First-principles data

[DFT (r2SCAN)] Yb3Ni7B2 (space group P63/mmc): number of electrons in occupied 5d states per Yb atom = 2.2, centre of gravity of the occupied Yb 5d states with respect to the Fermi energy = -2.89 eV, number of electrons in occupied 4f states per Yb atom = 13.6, centre of gravity of the occupied Yb 4f states with respect to the Fermi energy = -0.62 eV, number of electrons in occupied 3d states per Ni atom = 8.8, centre of gravity of the occupied Ni 3d states with respect to the Fermi energy = -2.13 eV